Calculated properties

compound & space group & system & theory & remark & surface formation energy [J/m2] \\
\hline
Al$_3$Fe$_2$Si & Fd$\bar{3}$m, No. 227 & (311)-oriented surface & DFT (r2SCAN) & - & 1.71 \\
CuBaBr$_3$ & P2$_1$/c, No. 14 & (11$\bar{1}$)-oriented surface & r2SCAN+rVV10 & - & 0.35 \\
AlMg$_{14}$CuO$_{16}$ & Pmmm, No. 47 & (010)-oriented surface & DFT (r2SCAN) & may be polar & 1.05 \\
TaNb2AlB8 & P6/mmm & (0001) surface & DFT (r2SCAN) & - & 1.34 \\
SbTeSe$_4$ & P2/m, No. 10 & (001)-oriented surface & optB88-vdW & - & 0.21 \\
Zr$_5$Ge$_4$ & P6$_3$/mcm, No. 193 & (21$\bar{3}$1)-oriented surface & DFT (r2SCAN) & - & 1.82 \\
stannite copper cadmium germanium sulfide & - & (001)-oriented surface & DFT (r2SCAN) & - & 0.38 \\
Na$_{16}$Rb$_8$Sb$_7$PSe$_{32}$ & I$\bar{4}$2m, No. 121 & (101)-oriented surface & DFT (r2SCAN) & - & 0.26 \\
Gd$_2$Sb & I4/mmm, No. 139 & (001)-oriented surface & r2SCAN+rVV10 & - & 1.00 \\
zircon-type LuPO4 & I41/amd & (100) surface & DFT (r2SCAN) & - & 0.81 \\
SnXe$_7$I$_8$F$_{56}$ & C2/m, No. 12 & (110)-oriented surface & r2SCAN+rVV10 & perhaps lowered by a distortion & 0.10 \\
Mg$_{16}$OS$_{15}$ & I$\bar{4}$3m, No. 217 & (211)-oriented surface & DFT (r2SCAN) & may be polar & 1.04 \\
TaSe3 & P21/m & (10-1) surface & r2SCAN+rVV10 & - & 0.20 \\
LaRu2SiC & Cmcm & (112) surface & DFT (r2SCAN) & - & 1.47 \\
suolunite (Ca2Si2O5(OH)2·H2O) & Fdd2 & (010) surface & DFT (r2SCAN) & - & 0.84 \\
Chevrel phase Mo$_6$CaS$_8$ & - & (21$\bar{3}$1)-oriented surface & DFT (r2SCAN) & perhaps lowered by a distortion & 0.60 \\